| compound | space group | case | functional | maximum PF/τ at 300 K [×10¹⁰ W/(m K² s)] | maximum PF/τ at 600 K [×10¹⁰ W/(m K² s)] | maximum PF/τ at 900 K [×10¹⁰ W/(m K² s)] |
|---|---|---|---|---|---|---|
| Ba3Ge2B6O16 | P-1 | electrons | HSE06+SOC | 3.1 | 8.4 | 14 |
| Sr4BiNTe | I4mm | positive charge carriers (holes) | HSE06+SOC | 3.8 | 12 | 22 |